## Nb2O4Ti in No. 1
r2SCAN+U results
largest atomic moment: 1.12 μB
magnetisation: 0.00 T

## CoFe2GeTe2 in R3m
r²SCAN results
remark: the magnetic order is undecided
largest atomic moment: 2.99 μB
magnetisation: 0.00 T
size of the spin polarisation at Fermi level: 0.00 %
lead of parallel spins over the best other order: -3 meV per magnetic atom

## O3ReSr in No. 36
r²SCAN results
largest atomic moment: 1.17 μB
magnetisation: 0.00 T

## O6RuVY in No. 7
r²SCAN results
largest atomic moment: 0.91 μB
magnetisation: 0.00 T
size of the spin polarisation at Fermi level: 0.00 %